crystal	symmetry	theory	result
Cl5HK2Sn	Cmc2_1, #36	r2SCAN+rVV10	band centre from the valence band top (filled shells, H 1s) -7.00 eV; electrons per atom (filled shells, Cl 3p) 5.6; band centre from the valence band top (filled shells, Cl 3p) -2.66 eV
GaI3KLi	P2_1/m, #11	r2SCAN+rVV10	band centre from the valence band top (filled shells, I 5p) -2.01 eV
BaRbSe4U	I4mm, #107	r2SCAN+rVV10	band centre from the valence band top (filled shells, U 5f) -0.92 eV; electrons per atom (filled shells, Se 4p) 4.7; band centre from the valence band top (filled shells, Se 4p) -1.77 eV
manganese bismuth selenide (Bi2MnSe4)	C2/m, #12	r2SCAN+rVV10	band centre from the valence band top (filled shells, Se 4p) -2.81 eV
AuBaPuTe3	Cmcm, #63	r2SCAN+rVV10	band centre from the valence band top (filled shells, Pu 5f) -1.12 eV; electrons per atom (filled shells, Te 5s) 1.7; band centre from the valence band top (filled shells, Te 5s) -11.30 eV; electrons per atom (filled shells, Te 5p) 4.7; band centre from the valence band top (filled shells, Te 5p) -2.80 eV
indium arsenide (InAs)	P4_2/mnm, #136	r2SCAN+rVV10	band centre from the valence band top (filled shells, As 4p) -2.45 eV
AgCeFr2I6	Fm-3m, #225	r2SCAN+U	band centre from the valence band top (filled shells, I 5p) -1.59 eV
BaBr6KY	P-31c, #163	r2SCAN+rVV10	band centre from the valence band top (filled shells, Br 4p) -1.11 eV
Cu2HfSTe2	C2/m, #12	r²SCAN	band centre from the valence band top (filled shells, Te 5p) -3.38 eV; electrons per atom (filled shells, S 3p) 4.7; band centre from the valence band top (filled shells, S 3p) -4.50 eV
Cl4CuLa	I4_1/amd, #141	r2SCAN+rVV10	band centre from the valence band top (filled shells, Cl 3p) -3.97 eV
CuMnP2S6	C2, #5	r2SCAN+rVV10	band centre from the valence band top (filled shells, S 3p) -3.36 eV
BaCuScS3	Cmcm	r²SCAN	band centre from the valence band top (filled shells, S 3p) -3.13 eV